Calculated properties

Task: estimate the r2SCAN+rVV10 result for rock-salt BaTe [Fm-3m].
Answer: formation enthalpy -2.11 eV atom⁻¹
Experimentally, it has a formation enthalpy of -266 kJ/mol (NaCl type (B1), 298 K).

Q: What does DFT-r2SCAN give for a neutral titanium-site vacancy in rhombohedral TiBaO3 (under titanium-rich conditions)?
A: The defect formation enthalpy ΔH_f is 13.52 eV.